Calculated properties

amorphous In-Zn-O with In:Zn = 1:1, 36 In atoms, quenched sample no. 6, free of defects / r2SCAN (remark: not checked against measurements; a learned potential made the glass) / standard deviation of the initial-state In 1s core-level shift across atoms: 0.25 eV / min. In 1s ΔE_B (initial state, vs. mean): -0.53 eV / ΔBE_max(In 1s) (initial-state approximation, referenced to the site average): 0.48 eV
amorphous In-Zn-O with In:Zn = 2:1, 48 In atoms, quenched sample no. 3, free of defects / r2SCAN (remark: not checked against measurements; a learned potential made the glass) / standard deviation of the initial-state In 1s core-level shift across atoms: 0.30 eV / min. In 1s ΔE_B (initial state, vs. mean): -0.78 eV / ΔBE_max(In 1s) (initial-state approximation, referenced to the site average): 0.48 eV